ordered CoGe0.25Si0.75 (Amm2, No. 38) | AM05 | mean density of states in a window of roughly ±0.4 eV centred on E_F: 0.758 states/eV per atom | spin polarization near E_F: -4.78 % | maximum spin magnetic moment on a single atom: 0.355 μB